Calculated properties

MgIn2As2Se2S2 [P-3m1, no. 164] was studied in r²SCAN+rVV10, where its incompressibility equals 34 GPa.